Computed values

crystal & space group & functional & remark & formation energy from the elements [eV/atom] \\
\hline
TiNb$_{2}$Al$_{2}$ intermetallic & No. 127 & mBEEF & - & -0.29 \\
MgAg$_{2}$GeTe$_{4}$ & No. 121 & DFT-PBEsol & - & -0.21 \\
Cd2SnS3 & P-3m1 & PET-OMAD-S (machine-learned potential) & - & -0.51 \\
zirconium iridium bismuth antimonide Zr$_{2}$Ir$_{2}$BiSb & No. 115 & hybrid DFT (HSE06) & - & -1.05 \\
AuZn$_{5}$ intermetallic & No. 189 & MACE-MPA-0 (machine-learned potential) & - & -0.10 \\
BeZnSi$_{2}$Bi$_{4}$ & No. 82 & optB88-vdW & - & 0.27 \\
manganese ruthenium rhodium germanide MnRuRhGe & No. 216 & hybrid DFT (HSE06) & - & -0.59 \\
ordered Si$_{0.125}$Ge$_{0.875}$ & No. 156 & DFT-PBEsol & - & 0.01 \\
Sn2ReMoS8 & P3m1 & DFT (r2SCAN) & doubtful: it includes the strain energy of another functional's geometry & -0.34 \\
Ga$_{6}$P$_{2}$AsSb$_{3}$ & No. 156 & DFT (r2SCAN) & - & -0.30 \\
Sr$_{2}$Mg$_{2}$Ag$_{4}$Al$_{3}$In & No. 8 & SOGGA & - & -0.22 \\
manganese nickel fluoride MnNiF$_{6}$ & No. 148 & DFT-PBEsol & - & -2.09 \\
TaRh$_{2}$Al$_{3}$ intermetallic & No. 123 & SCAN & doubtful: it includes the strain energy of another functional's geometry & -0.97 \\
ScInS3 & R3c & DFT (LDA) & - & -1.33 \\
BaPO$_{3}$ & No. 12 & MACE-MPA-0 (machine-learned potential) & - & -2.12 \\
ScInZr2C4 & Cmmm & hybrid DFT (HSE06) & - & -0.07 \\
Ba$_{2}$ScAsS$_{3}$O$_{3}$ & No. 42 & DFT (r2SCAN) & - & -1.98 \\
Mg$_{3}$ZnSeTe$_{3}$ & No. 8 & PET-OMat-S (machine-learned potential) & - & -0.84 \\
Ba$_{4}$BiSbO$_{8}$ & No. 65 & SevenNet-0+D3(BJ) (machine-learned potential) & - & -2.35 \\
barium strontium copper arsenide BaSrCu$_{2}$As$_{2}$ & No. 164 & MACE-MPA-0 (machine-learned potential) & - & -0.78 \\
WV3C4 & P-6m2 & DFT (r2SCAN) & - & -0.18 \\
MgZn3S3Se & P3m1 & DFT-PBEsol & - & -0.92 \\
Al$_{4}$BAs$_{3}$Sb$_{2}$ & No. 160 & LAK & doubtful: it includes the strain energy of another functional's geometry & -0.11 \\
PtCd$_{2}$In intermetallic & No. 123 & mBEEF & - & -0.14 \\
ordered Mg$_{0.5}$Cd$_{0.5}$S & No. 160 & DFT (LDA) & - & -1.09 \\
ScGeSbTe$_{4}$ & No. 160 & optB86b-vdW & doubtful: it includes the strain energy of another functional's geometry & -0.51 \\
indium gallium aluminum antimonide InGa$_{2}$Al$_{3}$Sb$_{6}$ & No. 156 & DFT (LDA) & - & -0.15 \\
GaAlWO6 & P-31c & DFT-PBEsol & - & -2.28 \\
CdHg$_{2}$ZnTe$_{3}$S & No. 8 & MACE-MPA-0 (machine-learned potential) & - & -0.33 \\
ordered Hf$_{0.5}$Ti$_{0.5}$Te$_{2}$ & No. 44 & GAM & doubtful: it includes the strain energy of another functional's geometry & -0.08 \\
RbSr$_{2}$Ca$_{3}$ intermetallic & No. 123 & DFT-PBEsol & - & 0.08 \\
Ag2HgGeS2Se2 & Fmm2 & DFT (r2SCAN) & - & -0.27 \\